Calculated properties

YAgSnTe3 [P21/m], (100) surface, 8.5 Å film / r²SCAN+SOC (remark: doubtful: it includes the strain energy of another functional's geometry) / surface energy: 0.34 J m-2
Mn3Fe2Co3 [Pmm2, orthorhombic] / PBEsol (remark: doubtful) / incompressibility: 273 GPa